DFT results

Task: estimate the ωB97M-V//r2SCAN+rVV10 result for the reaction SnH4(g) + H* → SnH3* + H2(g) (exchange with a surface group; the two bonds swap partners) at a surface Ge atom on H-passivated Ge(110) (1.36 nm² supercell) (remark: not checked against measurements; other bonds change too; the product isn't quite the equation's).
Answer: reaction energy ΔE, separated reactants → separated products 0.40 eV, reaction energy from separated reactants to adsorbed products, before desorption 0.34 eV and desorption energy of the gas-phase product 0.06 eV

Task: estimate the r2SCAN-D4/SMD//B3LYP-D4 with no outer waters result for the aqueous conversion of [CrCl(H2O)4]⁺ (square pyramidal, quintet) to [CrCl(H2O)5]⁺ (octahedral, quintet) (equation balanced using liquid H2O) (remark: not checked against measurements).
Answer: standard Gibbs free energy change at 25 °C 5.5 kJ mol⁻¹

Task: estimate the transition-state theory on rev-vdW-DF2//r2SCAN+rVV10 result for the etch step (*O)SiF3 + HF(g) → *OH + SiF4(g) (HF breaking the last Si-O back bond; once the site has reacted with 2 HF) on OH-covered SiO2 (101) surface (α-cristobalite model) with 4.9 (Si-O)3Si-OH groups per nm² (1.63 nm² supercell) (remark: r2SCAN+rVV10 missed its lab check on barriers).
Answer: log10 of the reaction rate per free site (s⁻¹) from the gas at 1 Torr and 250 °C -4.0, log10 of the reaction rate per free site (s⁻¹) from the gas at 1 Torr and 600 °C -1.5, log10 of the rate constant (s⁻¹) from the adsorbed state at 25 °C -9.1, log10 of the rate constant (s⁻¹) from the adsorbed state at 250 °C 0.1 and log10 of the rate constant (s⁻¹) from the adsorbed state at 600 °C 5.0

Q: What does DFT-PBEsol give for the band of the Si-Si stretch of Si bonded to three C and Si (mixed with the motion of the slab's own bonds; one mode per cell) at the reacting site after the step Si-H* + SiMe3(NMe2) → Si-SiMe3* + HNMe2 on Si(111), with one H on each top Si atom (1.2 nm² cell) (remark: the product may have lower forms)?
A: The mean length of the bonds involved in the stretch is 2.393 Å.

Q: What does RPBE//rev-vdW-DF2 give for the breakup of surface-bound Ti(CH3C(CH2)CH3)Cl3 into TiCl3 and CH3C(CH2)CH3 adsorbates on aluminum-terminated gamma-TiAl(110) (remark: this method puts whole depositions too far uphill; may include the slab's own magnetism)?
A: The ΔE_rxn (species adsorbed separately) is -0.50 eV.

Task: estimate the DFT-PBEsol result for randomly placed H atoms on N sites in cubic ZrN (Fm-3m, #225) (defect-to-lattice-site ratio 5.8:100, corresponding to 12% of the nitrogen positions).
Answer: theoretical density 7.29 g/cm3 and volumetric strain with respect to the ideal crystal with an equal number of sites (error bar of at least 0.5 percentage points) 0.0 %

Q: What does optB88-vdW//rev-vdW-DF2 give for SiH3N(CH3)2* on Mo(111) (remark: the same calculation in rev-vdW-DF2 missed its lab check on binding energies; some starts fell apart, so it may be short-lived)?
A: The adsorption Gibbs free energy ΔG_ads(T, p) at T = 200 °C and p = 10 Pa, harmonic approximation is -0.91 eV, the adsorption Gibbs free energy ΔG_ads(T, p) at T = 300 °C and p = 10 Pa, harmonic approximation is -0.63 eV and the adsorption Gibbs free energy ΔG_ads(T, p) at T = 400 °C and p = 10 Pa, harmonic approximation is -0.36 eV.

Task: estimate the DFT-HSE06 result for P replacing O in monoclinic InGaZnO4 (P2/m, #10) (ordered cation arrangement, O site bonded to 3 In and 1 Zn at 2.12 Å on average, net magnetization 1 μB (q = +4), 0 μB (q = +3)) (remark: it has rearranged away from the named sites; one charge is never the lowest (negative U); an unsure charge correction; one vibration describes it poorly; such values missed their lab check).
Answer: mean number of phonons emitted (Huang–Rhys factor) on relaxing in charge state +4 from the charge +3 geometry 55, effective vibrational energy ħΩ of the charge +4 state along the +4/+3 configuration coordinate 19 meV, effective vibrational energy ħΩ of the charge +3 state along the +4/+3 configuration coordinate 20 meV and photoluminescence linewidth at 0 K for recombination of a valence-band hole with the defect in charge state +3 0.40 eV